1. stannite Cu2ZnSiTe4 (I-42m): AMSET without the carriers' screening of phonons (r2SCAN's bands fitted to HSE06's, with spin-orbit coupling) mobility of holes at 300 K by AMSET 300 cm²/(V s), peak power factor with holes at 300 K by AMSET 20.6 μW/(cm K²), Seebeck coefficient with 10¹⁹ holes per cm³ at 300 K by AMSET 255 μV/K, peak figure of merit with holes at 300 K for an assumed lattice 0.44, mobility of holes at 300 K by AMSET along the second-best axis 295 cm²/(V s), rate at which polar phonons scatter holes in the pure crystal at 300 K 13.1 per ps
2. TiPd2 (I4/mmm): DFT-r2SCAN magnetic moment 0.00 μB/atom
3. Ba2ThTiO6 (P4/mmm, no. 123): DFT-r2SCAN density 6.86 g/cm³, energy above competing phases 150 meV/atom, cohesive energy 6.58 eV/atom
4. CuHgMn2O6 (P-1, no. 2): derived from displacements and Berry phases for the dielectric response (r2SCAN+U) lowest polar vibration 88 cm⁻¹
5. Sr6SnO8 (Fm-3m): DFT-HSE06 formation energy -2.59 eV/atom
6. ordered AgIn0.5Ga0.5Te2 (I-4, no. 82): Boltzmann equation in r2SCAN+rVV10 share of the lattice thermal conductivity that is tunnelling between modes at 300 K by the Boltzmann equation in r2SCAN 5.55 %, ratio of the lattice thermal conductivity in r2SCAN with dispersion forces at 300 K in the best direction to that in the worst 1.06, lattice thermal conductivity in r2SCAN with dispersion forces at 300 K in the worst direction 1.42 W/(m K), mean width of the phonons, as a share of their frequency, in r2SCAN with dispersion forces at 300 K 4.2 %, mean lattice thermal conductivity at 300 K by the Boltzmann equation in r2SCAN 1.47 W/(m K)
7. CuCd4Se5 (I-4): linear response in r2SCAN electron-phonon coupling λ 0.22
8. NdCd12 (I4/mmm, no. 139), (321) facet: DFT-r2SCAN surface energy 0.74 J/m2
9. ZrMnSi (Pnma, no. 62): r2SCAN+rVV10 width of the hyperbolic range of photon energy 0.00 eV, chroma C* 3, lightness L* 77, redness a* -2, yellowness b* 2, share of sunlight that a flat surface absorbs 47 %
10. Pd3InSn (Cmcm): DFT-r2SCAN magnetic moment 0.00 μB/atom
11. In3Te2 (R-3m), (0001) surface: DFT-r2SCAN surface energy 0.04 J/m2
12. GaSiO3 (P1, no. 1): DFT-r2SCAN magnetic moment 0.00 μB/atom
13. Gd2HgO4 (C2/m, no. 12): DFT-r2SCAN bulk modulus 116 GPa
14. LuYO2(O2) (Cm, no. 8): DFT-r2SCAN density 7.26 g/cm³, energy above competing phases 17 meV/atom, cohesive energy 6.51 eV/atom
15. AcCdIn (C2/m): DFT-r2SCAN formation energy -0.55 eV/atom
16. In4SnSe4 (Pa-3, no. 205): r2SCAN0, of the electrons alone, at long wavelengths birefringence 0.000, refractive index 2.777
17. ternary skutterudite Rh2Ge3S3 (R-3): DFT-r2SCAN bulk modulus 122 GPa
18. wolframite-type MnMoO4 (P2/c): r2SCAN+U (remark: without scattering by spins) lattice thermal conductivity along a at 300 K by the Boltzmann equation in r2SCAN+U 4.50 W/(m K), lattice thermal conductivity along b at 300 K by the Boltzmann equation in r2SCAN+U 2.71 W/(m K), lattice thermal conductivity along c at 300 K by the Boltzmann equation in r2SCAN+U 7.06 W/(m K), lattice thermal conductivity in its best direction at 300 K by the Boltzmann equation in r2SCAN+U 7.14 W/(m K), mean lattice thermal conductivity with one isotope of each element at 300 K by the Boltzmann equation in r2SCAN+U 4.79 W/(m K)
19. BiCuTe2 (Pnma, no. 62): r2SCAN's bands fitted to HSE06's (with spin-orbit coupling) band gap of the bands used, in HSE06 with spin-orbit coupling 0.39 eV
20. BaCaGe (Pnma, no. 62): DFT-r2SCAN density 4.15 g/cm³, energy above competing phases -37 meV/atom, cohesive energy 3.38 eV/atom
21. actinium nitride (AcN) (P63mc, no. 186): r2SCAN+rVV10 formation energy -1.33 eV/atom
22. MgAgIn2 (P4/mmm), spin-orbit: if heavy: isotropic Eliashberg theory in r2SCAN superconducting temperature by isotropic Eliashberg theory in r2SCAN, with any correction for spin-orbit coupling 0.9 K
23. Sc3MoN4 (I-43m, no. 217), temperature: 300, grain: 50: Boltzmann equation in the hybrid HSE06 mean width of the phonons, as a share of their frequency, at 300 K by the Boltzmann equation in HSE06 0.73 %
24. CoAl5 (I4/mcm, no. 140): DFT-r2SCAN bulk modulus 110 GPa
25. CoPt3O6 (Cmmm, no. 65): Boltzmann equation in r2SCAN+U (remark: without scattering by spins) ratio of the best direction's lattice thermal conductivity to the worst's at 300 K by the Boltzmann equation in r2SCAN+U 1.77, lattice thermal conductivity in its worst direction at 300 K by the Boltzmann equation in r2SCAN+U 21.61 W/(m K), mean lattice thermal conductivity in r2SCAN+U at 300 K 28.8 W/(m K)
26. Ruddlesden–Popper Sr4Ti3O10: r2SCAN, from the elastic constants longitudinal sound speed of a polycrystal 7.62 km/s, shear sound speed of a polycrystal 4.42 km/s, Debye temperature from the elastic constants 627 K
27. Mg2GeO4 (R-3): an independent-particle absorption spectrum (r2SCAN, shifted to HSE06's gap) calculated height of the onset of absorption above the band gap 0.28 eV, birefringence at 589 nm 0.014, refractive index at 589 nm 1.62 [measured: Mg2GeO4 (spinel, Fd-3m): refractive index = 1.768 (at 589 nm)]
28. SrMgN (Cmcm, no. 63): DFT-r2SCAN least plasma energy over polarisations 0.81 eV, ratio of the second-greatest to the greatest of the three principal plasma energies 0.89, share of sunlight that a flat surface absorbs 60 %, transmittance of daylight through a film 10 nm thick 80 %, plasmonic quality −ε1/ε2 at 633 nm 0.00, reflectance at 633 nm 3 %
29. MgHgZn2Se4 (I-42m): strained cells' stresses (r2SCAN+rVV10) longitudinal modulus, as AMSET was given it 87 GPa
30. Ti2ON2 (P1, no. 1): r2SCAN+rVV10 shear modulus 116 GPa, Young's modulus 299 GPa
31. RbPbIO6 (P312, no. 149): DFT-r2SCAN calculated Kane energy of the transition across the least direct gap 0.02 eV
32. AsTeS3 (P21/m, no. 11): r2SCAN+rVV10 magnetic moment 0.00 μB/atom